Simulation summary

[r²SCAN+rVV10] amorphous Sb15Se85 (remark: a learned potential made the glass): harmonic heat capacity (500 K) = 0.288 J/(g K), harmonic heat capacity (600 K) = 0.289 J/(g K)
[r²SCAN+rVV10] amorphous BSiBaON (15.3 at.% B, 14 at.% Si, 12 at.% Ba, 50.5 at.% O and 8.2 at.% N) (remark: a learned potential made the glass): mean bond length = 2.173 Å, formation energy = -2.674 eV/atom
[r²SCAN] amorphous Ni–Zr–W–N (55 at.% Ni, 26 at.% Zr, 9 at.% W and 10 at.% N) (remark: a learned potential made the glass): Kubo-Greenwood resistivity at 300 K = 200 μΩ cm
[r²SCAN+rVV10] amorphous In36Al26Ga24Sn14 oxide (remark: a learned potential made the glass; this method failed its lab check; its conductivities tend to be low): Allen-Feldman thermal conductivity (600 K) = 0.956 W/(m K)
[r²SCAN+rVV10] amorphous silicon yttrium zirconium boron oxide (Y/(Si+Y+Zr+B) = 0.26, Zr/(Si+Y+Zr+B) = 0.24, B/(Si+Y+Zr+B) = 0.07) (remark: a learned potential made the glass; this method failed its lab check; its conductivities tend to be low): Allen-Feldman thermal conductivity (600 K) = 0.893 W/(m K)
[r²SCAN+rVV10] amorphous AlSiON (32.1 at.% Al, 10.1 at.% Si, 36.4 at.% O and 21.4 at.% N) (remark: a learned potential made the glass; this method failed its lab check; its conductivities tend to be low): Allen-Feldman thermal conductivity (100 K) = 0.542 W/(m K), Allen-Feldman thermal conductivity (150 K) = 0.868 W/(m K), Allen-Feldman thermal conductivity (200 K) = 1.12 W/(m K), Allen-Feldman thermal conductivity (250 K) = 1.30 W/(m K), Allen-Feldman thermal conductivity (400 K) = 1.62 W/(m K), Allen-Feldman thermal conductivity (500 K) = 1.72 W/(m K)
[r²SCAN] amorphous NbO (atomic ratio Nb:O = 28.6:71.4), substitutional Ru on the Nb site (Ru_Nb), site-averaged, EF at VBM, referenced to hcp Ru and bcc Nb (remark: the same calculation in HSE06 failed its lab check; a learned potential made the glass): formation energy (charge +1) = 5.78 eV, formation energy (charge 0) = 7.09 eV, formation energy (charge -1) = 9.13 eV, formation energy (charge -2) = 11.66 eV, formation energy (charge -3) = 14.47 eV
[r²SCAN+rVV10] amorphous Si–B–O–H (22 at.% Si, 56 at.% B, 8 at.% O and 14 at.% H, ρ = 1.694 g/cm³) (remark: a learned potential made the glass): harmonic heat capacity (100 K) = 0.283 J/(g K), harmonic heat capacity (150 K) = 0.487 J/(g K), harmonic heat capacity (200 K) = 0.683 J/(g K), harmonic heat capacity (250 K) = 0.858 J/(g K), harmonic heat capacity (300 K) = 1.01 J/(g K), harmonic heat capacity (400 K) = 1.23 J/(g K)